{"compound": "tetragonal LaBiAl₂O₆", "space_group": "P4/nbm", "method": "DFT-PBE", "energy relative to the I-42m order [meV/atom]": 3.930, "hole mass (harmonic mean over directions) [m_e]": 1.024}
{"compound": "triclinic Hf₃ZrO₈", "space_group": "P1̄", "method": "PBEsol0", "remark": "doubtful: it includes the strain energy of another functional's geometry", "energy relative to the I-42m order [meV/atom]": -0.060}
{"compound": "orthorhombic CdIn₂Se₄", "space_group": "Ama2", "method": "MACE-MPA-0 (machine-learned potential)", "energy relative to the I-42m order [meV/atom]": 10.98}